N2H4* → NH2NH* + H* on Mo(110) already carrying 3.6 × 10¹⁴ Br adatoms/cm², 1.12 nm² cell by rev-vdW-DF2 (remark: this method missed its lab check on clean surfaces' barriers) → energy barrier for the surface reaction from the adsorbed initial state 0.62 eV, reverse barrier height, E_b,rev, from products at infinite separation on the surface 1.63 eV, TS energy shift, covered minus clean surface, gas-referenced 0.03 eV
the reaction SiH4* → SiH3* + H* on Si-terminated C54-TiSi2(111) precovered with 7.3 Cl per nm², 1.36 nm² cell by RPBE//rev-vdW-DF2 (remark: the surface itself rearranges; the layer rearranges into a lower form than its reference; the layer has a lower arrangement that the search missed; counts from the reactant's rearranged layer; the top may be too high, as its layer is in a higher form than the reactant's; may include a further rebuilding of the surface; the reactant is unbound in this method, so this means little) → energy barrier for the surface reaction from the adsorbed initial state 1.00 eV
the reaction C2H4* → CH2CH* + H* on Ir(111) precovered with 3.9 C per nm², 1.03 nm² cell by optB88-vdW//rev-vdW-DF2 (remark: the same calculation in rev-vdW-DF2 missed its lab check on clean surfaces' barriers; the search may have missed a lower arrangement of the layer) → energy barrier for the surface reaction from the adsorbed initial state 0.58 eV, TS energy shift, covered minus clean surface, gas-referenced 0.42 eV
step c-[C(CH2)CCHCHCH](ad) → c-[C(CH)CCHCHCH](ad) + H(ad) on the Si-terminated (011) facet of PtSi (b < a < c) by r2SCAN+rVV10//rev-vdW-DF2 (remark: the same calculation in rev-vdW-DF2 missed its lab check) → energy barrier for the surface reaction from the adsorbed initial state 1.38 eV
dissociation step *Rh(C2H5)(CO)2 → *Rh(CO)2 + *C2H5 on the (111) facet of Rh by r2SCAN+rVV10//rev-vdW-DF2 (remark: the same calculation in rev-vdW-DF2 missed its lab check; the slab's lower magnetic state isn't used) → energy barrier for the surface reaction from the adsorbed initial state 0.44 eV
SiCl3CH3* → SiCl2CH3* + Cl* on the Si-terminated tetragonal MoSi2(112) surface by r2SCAN+rVV10//rev-vdW-DF2 (remark: the same calculation in rev-vdW-DF2 missed its lab check) → energy barrier for the surface reaction from the adsorbed initial state 0.93 eV, energy of the activated complex relative to the reactant in the gas phase 0.47 eV
dissociation step *Al(CH3)3I → *Al(CH3)2I + *CH3 on the (111) facet of Cu by r2SCAN+rVV10//rev-vdW-DF2 (remark: the same calculation in rev-vdW-DF2 missed its lab check; an adsorbate has partly split) → energy barrier for the surface reaction from the adsorbed initial state 0.74 eV
the reaction CH3N(CH2)CH3* → CH3N(CH)CH3* + H* on Al/Rh-terminated RhAl(110) by r2SCAN+rVV10//rev-vdW-DF2 (remark: the same calculation in rev-vdW-DF2 missed its lab check) → energy barrier for the surface reaction from the adsorbed initial state 0.69 eV
the reaction NHN* → N2* + H* on N-terminated ε-TaN(10-11) by RPBE//rev-vdW-DF2 → energy barrier for the surface reaction from the adsorbed initial state 1.31 eV
elementary step CH3NH2* → CH3* + NH2* on Si-terminated RhSi(011) in the MnP structure (b < a < c setting) by r2SCAN+rVV10//rev-vdW-DF2 (remark: the same calculation in rev-vdW-DF2 missed its lab check) → energy barrier for the surface reaction from the adsorbed initial state 1.94 eV, energy of the activated complex relative to the reactant in the gas phase 0.32 eV
SiHF* → SiH* + F* on the Si-terminated tetragonal WSi2(112) surface by rev-vdW-DF2 (remark: this method missed its lab check; the surface itself rearranges) → energy barrier for the surface reaction from the adsorbed initial state 0.58 eV
H2(ads) → 2 H(ads) on Co(0001) by RPBE//rev-vdW-DF2 (remark: a stray imaginary mode, so a lower structure may lie near; it probably has a faster way to split; DFT didn't follow the whole path) → energy barrier for the surface reaction from the adsorbed initial state 0.17 eV, energy of the activated complex relative to the reactant in the gas phase 0.14 eV
the reaction Zn(C2H5)(hfac)* → Zn(C2H5)* + hfac* on Ru(0001), hfac: hexafluoroacetylacetonate by optB88-vdW//rev-vdW-DF2 (remark: the same calculation in rev-vdW-DF2 missed its lab check; the saddle has no imaginary mode on a rigid slab) → energy barrier for the surface reaction from the adsorbed initial state 0.11 eV, energy of the activated complex relative to the reactant in the gas phase -2.88 eV
reaction Al(C2H5)2(acac)* → Al(C2H5)(acac)* + C2H5* on Al-terminated RuAl(100), acac: acetylacetonate by optB88-vdW//rev-vdW-DF2 (remark: the same calculation in rev-vdW-DF2 missed its lab check) → energy barrier for the surface reaction from the adsorbed initial state 0.57 eV, energy of the activated complex relative to the reactant in the gas phase -2.34 eV
reaction chain-C6* → 2 CCC* on Al/Co-terminated CoAl(110), chain-C6: a chain of bare carbon atoms by rev-vdW-DF2 (remark: this method missed its lab check) → energy barrier for the surface reaction from the adsorbed initial state 1.65 eV
CH2OH* dissociation to CH2* + OH* on Mo3Si(110)-Si by RPBE//rev-vdW-DF2 → energy barrier for the surface reaction from the adsorbed initial state 0.50 eV